DFT results

cubic ordered Sn₀.₃₇₅Si₀.₁₂₅Ge₀.₅ in P-43m, No. 215 by HSE06 => largest normal-mode wavenumber at the simulation cell's Brillouin-zone center 357.8 cm^-1, SiGe–SnGe mixing energy (F-43m endmembers as reference) 33.18 meV/atom
monoclinic SnPb₃S₃Se in Cm, No. 8 by PET-OMat-S (machine-learned potential) => largest normal-mode wavenumber at the simulation cell's Brillouin-zone center 206.3 cm^-1